Yb3PbC (Pm-3m)
functional: BEEF-vdW
average volume per atom: 25.4 Å³ per atom

neptunium(III) iodide (NpI3), isolated sheet
functional: PBEsol+U
electron affinity (EA): 3.90 eV